DFT results

clean InN(0001) 2x2, In adatom model, reaction InCH3(g) → InCH3* (adsorption of a growth species), 1.30 nm² slab cell | HSE06-D3(BJ)//r2SCAN+rVV10 (remark: not checked against measurements; its electronic state is in doubt) | energy change on adsorption ΔE: -2.72 eV
Cl adsorbed on W(100), Cl at its most stable site, 1.2 atoms/nm² | rev-vdW-DF2 (remark: this method missed its lab check on pure metals) | reaction energy of HCl(g) → Cl* + ½ H2(g), negative if exothermic: -2.36 eV
one H2O molecule on free-standing graphene with a trivacancy | r2SCAN+rVV10 (remark: r2SCAN+rVV10 missed its lab check on the few such cases measured; the molecule can also react with the sheet) | physisorption energy (negative if bound): -0.202 eV
P adsorbed on Ru(10-11), P at its most stable site, 1.5 atoms/nm² | r2SCAN+rVV10 on rescaled rev-vdW-DF2 geometries (remark: the same calculation in rev-vdW-DF2 missed its lab check on pure metals) | phosphorus adsorption energy ΔE_ads referenced to PH3(g) − 3/2 H2(g) (negative values are exothermic): -3.10 eV
adsorbed F on the stepped (211) face of Ir, F at its most stable site, 1.4 atoms/nm² | rev-vdW-DF2 (remark: this method missed its lab check on pure metals) | reaction energy of HF(g) → F* + ½ H2(g), negative if exothermic: -0.44 eV
clean (110) InP, reaction InCl(g) → InCl* (adsorption of a growth species), periodic cell with a 1.47 nm² cross section | r2SCAN+rVV10 (remark: not checked against measurements) | adsorption energy, negative values indicate binding: -1.68 eV
clean InSb(110), reaction As4(g) → As4* (adsorption of a growth species), 1.80 nm² cell | ωB97M-V//r2SCAN+rVV10 (remark: not checked against measurements) | energy change on adsorption ΔE: -0.77 eV
clean InAs (110) facet, reaction As2(g) → As2* (adsorption of a growth species), 1.57 nm² slab cell | RPBE//r2SCAN+rVV10 (remark: not checked against measurements; includes a rearrangement of the surface) | energy change on adsorption ΔE: -0.32 eV
chemisorbed P on ferromagnetic Ni(111), P at its most stable site, 2.1 atoms/nm² | BEEF-vdW on rescaled rev-vdW-DF2 geometries (remark: the same calculation in rev-vdW-DF2 missed its lab check on pure metals) | phosphorus adsorption energy ΔE_ads referenced to PH3(g) − 3/2 H2(g) (negative values are exothermic): -1.41 eV
one neon atom on suspended monolayer 1H-WSe2 with a single top-side selenium vacancy | RPBE-D3(0) on r2SCAN+rVV10 geometries (remark: r2SCAN+rVV10 missed its lab check on the few such cases measured) | E_ads in the upper-side physisorption well (negative = bound): -0.068 eV
one He atom on free-standing graphene with a divacancy rebuilt as three pentagons and three heptagons | HSE06-D3(BJ) on r2SCAN+rVV10 geometries (remark: r2SCAN+rVV10 missed its lab check on the few such cases measured) | physisorption energy (negative if bound): -0.020 eV
one O2 molecule on free-standing monolayer h-BN with a ten-atom hole (two fused rings) whose 8 rim atoms each carry one H, the relaxed defect's two sides differ, and one is called the upper | rev-vdW-DF2 on r2SCAN+rVV10 geometries (remark: r2SCAN+rVV10 missed its lab check on the few such cases measured; the molecule can also react with the sheet) | E_ads in the upper-side physisorption well (negative = bound): -0.107 eV
atomic B on the N-terminated ε-TaN(10-11) surface, B at its most stable site, 1.2 atoms/nm² | BEEF-vdW on rescaled rev-vdW-DF2 geometries (remark: the same calculation in rev-vdW-DF2 missed its lab check on pure metals) | boron adsorption energy ΔE_ads referenced to BH3(g) − 3/2 H2(g) (negative values are exothermic): -0.17 eV
clean AlSb (110) facet, reaction As2(g) → As2* (adsorption of a growth species), 1.61 nm² slab cell | r2SCAN+rVV10 (remark: not checked against measurements) | energy change on adsorption ΔE: -1.62 eV
F adsorbed on Cu(100), F at its most stable site, 1.7 atoms/nm² | rev-vdW-DF2 (remark: this method missed its lab check on pure metals; has an imaginary mode, so a lower structure may lie near) | reaction energy of HF(g) → F* + ½ H2(g), negative if exothermic: -0.38 eV
N_ad on NbSi2(10-12) (Si termination), N at its most stable site, 1.0 atoms/nm² | RPBE on rescaled rev-vdW-DF2 geometries (remark: the same calculation in rev-vdW-DF2 missed its lab check on pure metals) | nitrogen adsorption energy ΔE_ads referenced to NH3(g) − 3/2 H2(g) (negative values are exothermic): 0.01 eV
atomic C on the Si-terminated C49-TiSi2(021) surface, axes a < c < b, 1.2 C atoms/nm², most stable site | RPBE on rescaled rev-vdW-DF2 geometries (remark: the same calculation in rev-vdW-DF2 missed its lab check on pure metals; the real surface would probably be partly covered by its own adatoms) | energy change for decomposition of gaseous CH4 into adsorbed C and 2 H2(g) (negative if energy is released): 1.65 eV
S_ad on TaSi2(10-12) (Si termination), S at its most stable site, 1.0 atoms/nm² | r2SCAN+rVV10 on rescaled rev-vdW-DF2 geometries (remark: the same calculation in rev-vdW-DF2 missed its lab check on pure metals) | sulfur chemisorption energy (gas reference: H2S minus H2, exothermic negative): -2.21 eV